First-principles data

1. tetragonal ordered Sr$_{0.5}$Ca$_{1.5}$Zn in P4/mmm, (110) face, thickness t = 10.5 Å: r²SCAN (remark: doubtful) DOS within ~0.2 eV of E$_F$ 0.936 states/eV per atom
2. cubic Ge1 W3 in Pm$\bar{3}$n: HSE DOS within ~0.4 eV of E$_F$ 0.375 states/eV per atom